DFT results

Q: What does r2SCAN give for Ti5Si4 in P4_12_12, No. 92?
A: The ρ_calc is 4.30 g/cm³, the E_compound − E_competing phases is -21 meV atom⁻¹, the atomization energy per atom is 5.50 eV per atom and the total DOS at the Fermi energy is 0.60 per eV per atom.
Experimentally, Ti5Si4 (P41212) has a density of 4.25 g/cm³ (tetragonal).

Task: estimate the r²SCAN+rVV10 result for thorium nitride chloride in P4/nmm, No. 129.
Answer: shear modulus G 48 GPa and Young's modulus 124 GPa

Task: estimate the r²SCAN+rVV10 result for Li2SnSiS4 in I-42m, No. 121.
Answer: magnetic moment per atom 0.00 μ_B/atom

Q: What does r2SCAN give for Sc2Ni3P4 in P-4m2, No. 115?
A: The electrical resistivity at 300 K is 29.9 micro-ohm cm.